Computed values

Within SOGGA, Ca3Mn2N4 (C2/m) (antiferromagnetic order between adjacent (010) planes) (remark: doubtful: it includes the strain energy of another functional's geometry) is found to have an energy referenced to the solution from a ferromagnetic initial guess of -3.68 meV per Mn atom.
Within MS-B86bl, Mn3Si (trimanganese silicide) (Pm-3n) (nonmagnetic calculation) (remark: doubtful: it includes the strain energy of another functional's geometry) is found to have an energy referenced to the solution from a ferromagnetic initial guess of 18.68 meV per Mn atom.
Within SCAN, Au5Mn (Pmmn) (nonmagnetic calculation) (remark: doubtful: it includes the strain energy of another functional's geometry) is found to have an energy referenced to the solution from a ferromagnetic initial guess of 3221 meV per Mn atom.
Within r2SCAN, MnF3 (manganic fluoride) (Pm-3m) (antiferromagnetic order between adjacent (001) planes) (remark: doubtful: it includes the strain energy of another functional's geometry) is found to have an energy referenced to the solution from a ferromagnetic initial guess of 121.3 meV per Mn atom.
Ba3Mn2S6 (I4/mmm) (antiferromagnetic order between adjacent (100) planes) was studied in r2SCAN (remark: doubtful: it includes the strain energy of another functional's geometry), where its energy referenced to the solution from a ferromagnetic initial guess equals 42.18 meV per Mn atom.
F6MgMnRb2 (Fm-3m) (nonmagnetic calculation) was studied in PBEsol, where its energy referenced to the solution from a ferromagnetic initial guess equals 2870 meV per Mn atom.
Within PBEsol+U, Mg2MnWO6 (P21/c) (no spin) (remark: doubtful: it includes the strain energy of another functional's geometry) is found to have an energy referenced to the solution from a ferromagnetic initial guess of 3499 meV per Mn atom.
Within HSE06, Y3MnAl3SiGe (P-6) (no spin) (remark: doubtful: it includes the strain energy of another functional's geometry) is found to have an energy referenced to the solution from a ferromagnetic initial guess of 1827 meV per Mn atom.
Within optPBE-vdW, Hf6MnAsP (P-6) (no spin) (remark: doubtful: it includes the strain energy of another functional's geometry) is found to have an energy referenced to the solution from a ferromagnetic initial guess of 26.16 meV per Mn atom.
MgMnSn (P4/nmm) (antiferromagnetic order between adjacent (110) planes) was studied in r2SCAN (remark: doubtful: it includes the strain energy of another functional's geometry), where its energy referenced to the solution from a ferromagnetic initial guess equals -78.78 meV per Mn atom.
Cl5K3Mn (I4/mcm) (nonmagnetic calculation) was studied in PBEsol, where its energy referenced to the solution from a ferromagnetic initial guess equals 3129 meV per Mn atom.
Within TM, LaMnNP (P4/nmm) (antiferromagnetic order between adjacent (110) planes) (remark: doubtful: it includes the strain energy of another functional's geometry) is found to have an energy referenced to the solution from a ferromagnetic initial guess of 116.5 meV per Mn atom.
CdMnSSe (Pmm2) (spins alternating (110) planes) was studied in SCAN+rVV10 (remark: doubtful: it includes the strain energy of another functional's geometry), where its energy referenced to the solution from a ferromagnetic initial guess equals -102.3 meV per Mn atom.
MnS4Sn (P2/m) (nonmagnetic calculation) was studied in BEEF-vdW (remark: doubtful: it includes the strain energy of another functional's geometry), where its energy referenced to the solution from a ferromagnetic initial guess equals 1231 meV per Mn atom.
MnS4Zr2 (Fd-3m) (antiferromagnetic order between adjacent (001) planes) was studied in HSE06 (remark: doubtful: it includes the strain energy of another functional's geometry), where its energy referenced to the solution from a ferromagnetic initial guess equals 13.21 meV per Mn atom.
LaMnAl6 (P4/mmm) (spins alternating (001) planes) was studied in PBEsol+SOC (remark: doubtful: it includes the strain energy of another functional's geometry), where its energy referenced to the solution from a ferromagnetic initial guess equals 15.84 meV per Mn atom.
Within r2SCAN+rVV10, GeMnTe3 (R-3) (nonmagnetic calculation) (remark: doubtful: it includes the strain energy of another functional's geometry) is found to have an energy referenced to the solution from a ferromagnetic initial guess of 1928 meV per Mn atom.
Nb2MnSe4 (C2/m) (spins alternating (010) planes) was studied in r2SCAN (remark: doubtful: it includes the strain energy of another functional's geometry), where its energy referenced to the solution from a ferromagnetic initial guess equals -10.24 meV per Mn atom.
Within r2SCAN, CaMn2P2 (I4/mmm) (antiferromagnetic order between adjacent (001) planes) (remark: doubtful: it includes the strain energy of another functional's geometry) is found to have an energy referenced to the solution from a ferromagnetic initial guess of 6.09 meV per Mn atom.
InMnGaCl6 (P312) (spins alternating (0001) planes) was studied in r2SCAN (remark: doubtful: it includes the strain energy of another functional's geometry), where its energy referenced to the solution from a ferromagnetic initial guess equals 0.12 meV per Mn atom.
GaMn2Nb (Fm-3m) (nonmagnetic calculation) was studied in AM05 (remark: doubtful: it includes the strain energy of another functional's geometry), where its energy referenced to the solution from a ferromagnetic initial guess equals 98.19 meV per Mn atom.
Within PBEsol, MnPd8 (I4/mmm) (antiferromagnetic order between adjacent (101) planes) (remark: doubtful) is found to have an energy referenced to the solution from a ferromagnetic initial guess of -25.20 meV per Mn atom.
Within r2SCAN, MnW5 (Cmmm) (antiferromagnetic order between adjacent (010) planes) (remark: doubtful: it includes the strain energy of another functional's geometry) is found to have an energy referenced to the solution from a ferromagnetic initial guess of 50.86 meV per Mn atom.
Within SOGGA, Li2MnSe4Zr (P2/m) (nonmagnetic calculation) (remark: doubtful: it includes the strain energy of another functional's geometry) is found to have an energy referenced to the solution from a ferromagnetic initial guess of 983.7 meV per Mn atom.
Within AM05, Mn2AlGaGe2 (Imma) (no spin) (remark: doubtful: it includes the strain energy of another functional's geometry) is found to have an energy referenced to the solution from a ferromagnetic initial guess of 155.1 meV per Mn atom.
CGaHfMn (P-6m2) (nonmagnetic calculation) was studied in RPA@PBEsol (remark: doubtful: it includes the strain energy of another functional's geometry), where its energy referenced to the solution from a ferromagnetic initial guess equals 141.6 meV per Mn atom.
Bi2Mn3O2Sr2 (I4/mmm) (antiferromagnetic order between adjacent (100) planes) was studied in r2SCAN (remark: doubtful: it includes the strain energy of another functional's geometry), where its energy referenced to the solution from a ferromagnetic initial guess equals -436.6 meV per Mn atom.
Within r2SCAN, Al3Mn2Pd (P4/mmm) (antiferromagnetic order between adjacent (110) planes) (remark: doubtful: it includes the strain energy of another functional's geometry) is found to have an energy referenced to the solution from a ferromagnetic initial guess of 98.84 meV per Mn atom.
Within BEEF-vdW, TaNbMn (Imma) (no spin) (remark: doubtful: it includes the strain energy of another functional's geometry) is found to have an energy referenced to the solution from a ferromagnetic initial guess of 24.04 meV per Mn atom.
Within HSE06, MnHg3Se4 (P-43m) (spins alternating (001) planes) (remark: doubtful: it includes the strain energy of another functional's geometry) is found to have an energy referenced to the solution from a ferromagnetic initial guess of 18.91 meV per Mn atom.
hexagonal dirubidium hexafluoromanganate (antiferromagnetic order between adjacent (0001) planes) was studied in HSE06 (remark: doubtful: it includes the strain energy of another functional's geometry), where its energy referenced to the solution from a ferromagnetic initial guess equals 0.09 meV per Mn atom.
Within HSE06, As4La2MnPt3 (P-4m2) (antiferromagnetic order between adjacent (001) planes) (remark: doubtful: it includes the strain energy of another functional's geometry) is found to have an energy referenced to the solution from a ferromagnetic initial guess of 9.21 meV per Mn atom.